compound; symmetry; theory; formation energy [eV per atom]
Rh2Pt3; I4/mmm; DFT (r2SCAN); -0.03
LaRhAuAl₂; P4/nmm; DFT (r2SCAN); -0.92
La₈NiRh₅; I4̄; DFT (r2SCAN); -0.66
Sc₄AgGaAl₂; R3̄m; DFT (r2SCAN); -0.45
Sn₇SBr₁₂; R3̄; r2SCAN+rVV10; -0.73
Y₄Ir₂Zn; R3̄m; DFT (r2SCAN); -0.70
Rb2PtAuO4; Amm2; DFT (r2SCAN); -0.94
Rb2TaNiSe4; Fddd; r2SCAN+rVV10; -1.07
Pb₆O(BO₃)₃F; Pbcm; DFT (r2SCAN); -1.89
Li4PdGaO6; C2; DFT (r2SCAN); -1.67
CsYGeI6; P312; r2SCAN+rVV10; -1.19
HfCoNiGa; F-43m; DFT (r2SCAN); -0.51
CsRb₂TiCl₆; Pmmn; r2SCAN+U+rVV10; -2.13
Ce₇FeBr₁₂; R3̄; r2SCAN+rVV10; -1.76
Pb₃P₆O₆N₈; P3̄; DFT (r2SCAN); -1.17
Mg₂Pt₂ZnSi; Ibam; DFT (r2SCAN); -0.66
Tl₃Cr₂ZrSe₆; C2/m; r2SCAN+rVV10; -0.87
Li₃AlBi₂; Ibam; DFT (r2SCAN); -0.42
CaMg₂Ni₂; I4/mmm; DFT (r2SCAN); -0.04
Rb₃Mg₂PuBr₉; P3̄m1; r2SCAN+rVV10; -1.82
La₅RuGe₂; Pbam; DFT (r2SCAN); -0.71
ordered Sr₀.₅Ca₀.₅RuSi₂; Pm; DFT (r2SCAN); -0.66
Fr₂MnS₂; Ibam; r2SCAN+rVV10; -1.30
Y₅HfRh₆; Immm; DFT (r2SCAN); -0.88
V₁₂Fe₃Co; Pmmm; DFT (r2SCAN); -0.09
ordered LaGa₀.₅Al₃.₅; P4̄m2; DFT (r2SCAN); -0.40
Li2ZnCoF6; R3; r2SCAN+U; -2.75
Li₂AgHgF₆; P1; DFT (r2SCAN); -2.10
Pd₃Au₂In₂; C2/m; DFT (r2SCAN); -0.38
Y₅Ir₄Pd; P4/mmm; DFT (r2SCAN); -0.88
Y₂Pd₃AuGa₄; P4̄m2; DFT (r2SCAN); -0.79
AgGaP₂Se₆; P3̄1c; r2SCAN+rVV10; -0.27